compound, symmetry, theory, result
Ti6AlAs2, P-62m, DFT (r2SCAN), average Ti Bader charge 0.94 e; average Al Bader charge -1.78 e; average As Bader charge -1.94 e
ScBiO₄, "Cmmm, No. 65", DFT (r2SCAN), m_h* (∥ a) 1.4 mₑ; hole effective mass along b 1.9 mₑ; m_h* along c 2.2 mₑ
C₄H₅CdN₂O₄P, "P2₁/c, No. 14", r2SCAN+rVV10, pressure derivative of the band gap -76.0 meV/GPa; computed band-gap deformation potential dE_g/d ln V 1.96 eV; computed logarithmic volume derivative of the minimum direct bandgap 1.85 eV; modulus of hydrostatic compression 25.8 GPa
Sb3O2S3, I4/mmm, r2SCAN+rVV10, "L* 71; CIELAB a* (+ red, − green) 2; CIELAB b* (+ yellow, − blue) 11; CIELAB chroma C* 12"